DFT results

We ran r²SCAN on Mg impurity at the (11$\bar{2}$3) symmetric tilt boundary with [1$\bar{1}$00] tilt axis in hexagonal close-packed Ru (substituting for Ru 0.6 Å from the boundary plane, one solute atom per 0.83 nm²) (remark: this method missed its lab check) and found that its segregation energy from a substitutional site in bulk Ru (negative if bound) is -0.92 eV.
When the aqueous cleavage of the Si-C bond of Si(OH)$_{3}$-CH$_{2}$F (a cluster model of a low-k film, as made or after a plasma) by OH⁻ (3 further explicit waters, etchant at 1 mol/L, associative path) is calculated with PBE0-D3(BJ)/SMD//B3LYP-D4 (remark: this method missed its lab check), the Gibbs energy of the reactant complex relative to the separated reactants (25 °C) is -14.9 kJ/mol, the Gibbs energy of the first transition state relative to the separated reactants (Si-O forms, 25 °C) is 36.9 kJ/mol, the Gibbs energy of the intermediate relative to the separated reactants (adduct, 25 °C) is 12.2 kJ/mol, the Gibbs energy of the second transition state relative to the separated reactants (Si-C breaks and H transfer, 25 °C) is 96.3 kJ/mol and the Gibbs energy of the product complex relative to the separated reactants (25 °C) is -110.3 kJ/mol.
We ran r²SCAN on nitrogen replacing oxygen complexed with tin replacing gallium in beta-Ga$_{2}$O$_{3}$ (in its lowest form at each charge) (remark: the supercell may bias an open shell's anisotropy; not checked against measurements) and found that its slope of the formation energy with tensile biaxial strain in the (001) plane (charge +1, Fermi level at the valence band top) is -168 meV/% and its slope of the formation energy with tensile strain under uniaxial stress along [100] (charge +1, Fermi level at the valence band top) is -35 meV/%.
We ran HSE06 on N on As's site next to O on As's site in zinc-blende GaAs in F-43m (charge 0, spin 1/2, about Cs symmetry, nucleus: Ga with 1 N at 2.03 Å and 3 As at 2.48 to 2.50 Å, 3.38 Å from the atom with the most spin) (remark: this charge is never the stable one) and found that its net spin on the atom (in its Voronoi cell) is 0.014 electrons, its net s spin on the atom (in its PAW sphere) is 0.005 electrons, its net p spin on the atom (in its PAW sphere) is 0.009 electrons and its net d spin on the atom (in its PAW sphere) is 0.003 electrons.
We ran r²SCAN on B on C's site next to interstitial H in 3C-SiC in F-43m (3C polytype, charge 0, C2v symmetry) and found that its bond length B-H (at the defect) is 1.184 Å and its net spin moment is 0 μB.
When B on N's site next to C on N's site in h-BN in P63/mmc (at the measured lattice, charge +3, atom: B with 1 C at 1.54 Å, 2 N at 1.54 to 1.57 Å and 1 B at 1.93 Å, part of the defect) is calculated with r²SCAN, the Bader charge of B (ground state) is 2.04 e and the change in the Bader charge of B (from the perfect crystal) is -0.18 e.
When erbium replacing hafnium in CdI2-type HfS$_{2}$ is calculated with HSE06 (remark: not checked against measurements), the highest stable charge is 0.00 e and the lowest stable charge is -1 e.
When the homogeneous gas-phase protolytic reaction between Ti(CH$_{3}$)Cl$_{3}$ and HI producing TiCl$_{3}$I and CH$_{4}$ is calculated with transition-state theory with Eckart tunneling on PBE0-D3(BJ)//ωB97X-D3(BJ) (remark: the same calculation in ωB97M-V missed its lab check on rates), the log10 of the rate constant in cm³ molecule⁻¹ s⁻¹ (100 °C, high-pressure limit) is -20.8, the log10 of the rate constant in cm³ molecule⁻¹ s⁻¹ (200 °C, high-pressure limit) is -19.3, the log10 of the rate constant in cm³ molecule⁻¹ s⁻¹ (300 °C, high-pressure limit) is -18.3 and the log10 of the rate constant in cm³ molecule⁻¹ s⁻¹ (400 °C, high-pressure limit) is -17.6.